Simulation summary

Compound, Space group, System, Theory, Remark, Result
tetragonal ordered Mg₁.₅Zn₀.₅SnO₃, #99, P = 6 GPa, DFT (LDA), -, hole eff. mass (directional harmonic avg.) 1.638 m0
orthorhombic MoCu₅, #65, -, SOGGA, doubtful: it includes the strain energy of another functional's geometry, formation energy 0.25 eV per atom